{"compound": "CdZn5", "space_group": "P-6m2", "system": "neutral Zn vacancy (site 3 of 3), 24-atom cell, Cd-rich", "method": "DFT (r2SCAN)", "formation energy [eV]": 0.22}